Computed values

According to HSE06, GaLiSi2O6 clinopyroxene (C2/c) has a ΔEf of -2.59 eV/atom.

At the r2SCAN+rVV10 level, ZrHg3Te2Br6 (P6_3mc) (no spin) shows a ΔEf of -0.91 eV/atom.

According to r2SCAN+rVV10, AuSbO3 (C2/m) has a ΔEf of -1.00 eV/atom.

According to HSE06, AlCsSiO4 (F-43m) has a ΔEf of -2.86 eV/atom.

In experiments on AlAsO4 (P3121), the formation enthalpy is -1431.1 kJ/mol (298.15 K). According to r²SCAN, AlAsO4 (aluminum orthoarsenate) (I-4) has a ΔEf of -2.14 eV/atom.

At the r²SCAN level, LiAlMo2O8 (lithium aluminum molybdate) (P2) shows a ΔEf of -2.39 eV/atom.

At the r²SCAN level, LiGaTeS (Pna21) shows a ΔEf of -0.95 eV/atom.

According to r2SCAN+rVV10, Tl2Mo3Te3 (P-6m2) has a ΔEf of -0.20 eV/atom.